ScInSSe in R3m, #160
functional: HSE06
computed VBM–CBM gap: 0.48 eV

MgPbHg2S4 in Cm, #8, fixed MgCdHg2S4 cell
functional: HISS
computed VBM–CBM gap: 1.27 eV

ordered GaP0.2As0.8 in Imm2, #44
functional: HISS+SOC
computed VBM–CBM gap: 2.02 eV
observed: GaP0.2As0.8 (alloy, F-43m): band gap 1.67 eV (polycrystal, 1e+17 carriers per cm³, 300 K, direct, electroreflectance)

TaNb2C2 in C2/m
functional: HSE06
computed VBM–CBM gap: 0.00 eV